Computed values

[r²SCAN+D3(BJ)-ATM] LT-Mo2ZrO8, -0.8% biaxial strain in the (001) plane: mean clamped-ion dielectric constant = 3.484, direction-averaged n(0) = 1.867
[r²SCAN+D3(BJ)-ATM] Rb3ClBr2 (Immm, orthorhombic): mean clamped-ion dielectric constant = 2.380, direction-averaged n(0) = 1.543
[DFT-PBEsol] ZnCd3S4 (P-43m, cubic) (remark: doubtful): mean clamped-ion dielectric constant = 6.369, direction-averaged n(0) = 2.524
[DFT-PBEsol] Cs2GeCl2I2 (I4/mmm, tetragonal), on the lattice of Cs2SnCl2I2 (remark: doubtful: two programs disagree under PBEsol): mean clamped-ion dielectric constant = 4.308, direction-averaged n(0) = 2.076
[DFT-PBEsol] ThCs2Cl4IBr (Cm, monoclinic): mean clamped-ion dielectric constant = 3.139, direction-averaged n(0) = 1.772
[N12] TiCaF6 (Fm-3m, cubic), +2% uniaxial strain along [110]: mean clamped-ion dielectric constant = 2.079, direction-averaged n(0) = 1.442
[EV93] PbZnK2O4 (P2/m, monoclinic): mean clamped-ion dielectric constant = 3.988, direction-averaged n(0) = 1.997
[r²SCAN+D3(BJ)-ATM] Cs2Rb2Li2BiSb (Pm) (remark: doubtful): mean clamped-ion dielectric constant = 5.869, direction-averaged n(0) = 2.423
[DFT-PBEsol] HgAgPSe4 (Pc, monoclinic) (remark: doubtful): mean clamped-ion dielectric constant = 11.08, direction-averaged n(0) = 3.329
[DFT-PBEsol] ZnTe (F-43m, cubic), +3% shear strain between [110] and [001] (remark: doubtful): mean clamped-ion dielectric constant = 9.135, direction-averaged n(0) = 3.022; vs lab value: unstrained ZnTe (F-43m): electronic permittivity = 7.3 (optical dielectric constant), refractive index = 2.7 (n_infinity, electronic long-wavelength limit)
[DFT-r2SCAN] NbCuO3 (C2/m, monoclinic), +2.4% biaxial strain in the (001) plane (remark: doubtful): mean clamped-ion dielectric constant = 5.742, direction-averaged n(0) = 2.396
[DFT-r2SCAN] GaInCs2Se4 (C2, monoclinic): mean clamped-ion dielectric constant = 4.035, direction-averaged n(0) = 2.009
[r²SCAN+D3(BJ)-ATM] yavapaiite-type SrGeP2O8 (C2/m, monoclinic), +1% uniaxial strain along [010], other dimensions held: mean clamped-ion dielectric constant = 2.803, direction-averaged n(0) = 1.674
[DFT-r2SCAN] CsAuZrF6 (C2), on the lattice of CsInZrF6 (remark: doubtful: a control may not isolate what it is meant to, or may not be quite as described): mean clamped-ion dielectric constant = 2.123
[DFT-r2SCAN] spinel In2MgSe4: mean clamped-ion dielectric constant = 6.837, direction-averaged n(0) = 2.615, birefringence n∥ − n⊥ relative to the optic axis = 0.000
[DFT-PBEsol] Mg4CsPAs2 (P4/mmm, tetragonal), at 4.5 GPa (remark: doubtful): mean clamped-ion dielectric constant = 8.123, direction-averaged n(0) = 2.850
[DFT-r2SCAN] HfRb2IBr5 (I4mm, tetragonal), +2.25% shear strain between [110] and [001]: mean clamped-ion dielectric constant = 3.249, direction-averaged n(0) = 1.802
[r²SCAN+D3(BJ)] NbScMg2O6 (C2/m, monoclinic): mean clamped-ion dielectric constant = 4.466, direction-averaged n(0) = 2.113
[DFT-PBEsol] BiHgRbF6 (P312, trigonal): mean clamped-ion dielectric constant = 2.494, direction-averaged n(0) = 1.579, birefringence n∥ − n⊥ relative to the optic axis = -0.189
[DFT-PBEsol] ScIn2GaN4 (C2/m), +1.5% biaxial strain in the (010) plane (remark: doubtful): mean clamped-ion dielectric constant = 10.19, direction-averaged n(0) = 3.192
[AK13] AlGaSSe2 (Cc, monoclinic): mean clamped-ion dielectric constant = 4.972, direction-averaged n(0) = 2.230
[DFT-PBEsol] Cd4CaSrO6 (C2, monoclinic) (remark: doubtful): mean clamped-ion dielectric constant = 5.567, direction-averaged n(0) = 2.360
[DFT-PBEsol] Be2Cd2STe3 (Pmm2) (remark: doubtful): mean clamped-ion dielectric constant = 7.955, average lattice thermal conductivity at 300 K = 3.363 W/(m K), lattice thermal conductivity (κxx + κyy + κzz)/3 at 300 K with one isotope per element = 3.452 W/(m K), direction-averaged n(0) = 2.820
[DFT (LDA)] SrBa2O3 (Cmcm, orthorhombic): mean clamped-ion dielectric constant = 4.456, direction-averaged n(0) = 2.111